Simulation summary

## oxygen vacancy with incorporated nitrogen near the interface of amorphous SiO2 on amorphous InGaZnO4, model 2, in the amorphous InGaZnO4, 1.3 Å away from interface 2
r2SCAN meta-GGA results
remark: one site in one model; the glass itself may hold the carrier; the passivant doesn't stay bonded at the defect; includes a wider rearrangement of the stack; an unsure charge correction; the same calculation in HSE06 missed its lab check
ε(+4/+3) − E_VBM, a-InGaZnO4: 0.07 eV